Simulation summary

Compound & Space group & Case & Method & Remark & Result \\
\hline
Ti3Cu2 & I4/mmm & at a pressure of 8 GPa & r2SCAN meta-GGA & - & volume per atom 14 Å^3/atom \\
NbTe2Cl2 & C2/m & - & r2SCAN+D3(BJ) & without LO-TO splitting & highest optical phonon frequency at Γ 283 1/cm \\
cadmium cyanamide & R-3m & - & r2SCAN meta-GGA & - & second-order elastic constant C44 10.15 GPa; Poisson's ratio (Hill) 0.390; longitudinal sound speed in the polycrystalline material 5.241 km s⁻¹; polycrystalline transverse sound velocity 2.224 km s⁻¹; θ_D from the mean sound velocity 315.8 K \\
TiCoSi & P4/nmm & at a pressure of 15 GPa & r2SCAN meta-GGA & - & DOS near E_F (about ±0.2 eV) 0.698 states/eV per atom \\